DFT results

[r²SCAN] Si (space group Fd-3m), in compression along [111], other stresses relaxed (remark: not checked against measurements): ideal compressive strength σc (first local maximum in true stress) = 31.3 GPa, nominal compressive strain at the stress maximum = 20 %, ideal strength to Young's modulus ratio = 0.162
[r²SCAN] low-density amorphous structure of InGaZnO₄ at 4.75 grams per cubic centimetre, 96 O atoms, melt-quench model no. 6, without defects (remark: not checked against measurements; a learned potential made the glass): initial-state ΔBE(O 1s), avg. of the 13 atoms bonded to 2 Ga + 1 Zn vs. avg. of all O = 0.06 eV, initial-state ΔBE(O 1s), avg. of the 4 atoms bonded to 1 Ga + 2 Zn vs. avg. of all O = -0.28 eV, initial-state ΔBE(O 1s), avg. of the 7 atoms bonded to 2 In + 1 Ga vs. avg. of all O = -0.02 eV, average initial-state O 1s XPS chemical shift from the overall mean binding energy for the 4 atoms coordinated to 2 In, 1 Ga and 1 Zn = 0.07 eV, initial-state ΔBE(O 1s), avg. of the 6 atoms bonded to 2 In + 1 Zn vs. avg. of all O = -0.22 eV, initial-state ΔBE(O 1s), avg. of the 5 atoms bonded to 2 In + 2 Zn vs. avg. of all O = -0.16 eV
[ωB97M-V//ωB97X-D3(BJ)] gaseous VCl3(NMe2)⁻, triplet, anion of: trichloro(dimethylamido)vanadium (remark: the singlet is spin-contaminated, so the true gap is probably about twice this): triplet-to-singlet electronic energy change = 0.52 eV
[PBEsol on r2SCAN+rVV10 geometries] rutile-structured TiO₂ with Ti-site co-substitution of 1 Ga and 1 P per 8-f.u. supercell, lowest-energy arrangement identified, zero stress, space group Cm (No. 8), axes of the ideal rutile cell with a ≤ b (remark: not checked against measurements; functionals give different space groups): mean Born dynamical charge of gallium in the a direction = 3.71 e, bb component of the Born effective charge tensor averaged over Ga sites = 3.71 e, site-averaged BEC of Ga along c = 4.14 e, mean Born dynamical charge of oxygen in the a direction = -2.64 e, bb component of the Born effective charge tensor averaged over O sites = -2.64 e, site-averaged BEC of O along c = -3.28 e
[r2SCAN+rVV10] vacancy-compensated layered hexagonal Al₀.₇₅Sc₀.₂₅N (buckling fixed at zero, 6.25 cation% Zn, 2.08% of N sites vacant), fully relaxed, single Al₃₃Sc₁₂Zn₃N₄₇ SQS (remark: not checked against measurements): energy difference from the wurtzite phase, E − E_wurtzite = 108.4 meV per formula unit
[HSE06-D3//r2SCAN+rVV10] Ta(NtBu)(NEt2)3 adsorbed on hydroxylated monoclinic ZrO2(-111), with 4.5 bridging OH per nm², molecular adsorbate, areal density 0.56 nm⁻² (remark: not checked against measurements): adsorption energy E_ads (negative = exothermic) = -1.85 eV
[r2SCAN+rVV10] 2×1 reconstruction of the clean Si(001) surface, reaction Sb (second layer) + Si (top layer) → Sb (top layer) + Si (second layer) (direct exchange between the top two layers; the two bonded atoms swap places directly, with no adatom or vacancy to help), 2.36 nm² surface cell (remark: a bare dimer is flat rather than buckled in some state): ZPE correction to the reaction energy = 0.02 eV
[r2SCAN+rVV10] porous organosilicate glass (SiCOH) with two methyl groups to three Si (modelled as Si27C18O45H54), one H2O molecule, at one cell's bottleneck, centred 2.07 Å from the nearest atom of the undisturbed glass, closest contact H to O 1.98 Å, at the transition state (remark: the glass is a bond-switching model): rigid-host harmonic ω_max of the guest = 3800 cm⁻¹, harmonic wavenumber ν̃ of the 2nd highest guest mode in a rigid glass matrix = 3700 cm⁻¹, harmonic vibrational frequency of the guest's 3rd highest mode with the glass atoms frozen = 1610 cm⁻¹, 4th highest harmonic eigenfrequency of the guest with the glass immobilised = 500 cm⁻¹, 5th highest harmonic eigenfrequency of the guest with the glass immobilised = 440 cm⁻¹, 6th highest harmonic eigenfrequency of the guest with the glass immobilised = 350 cm⁻¹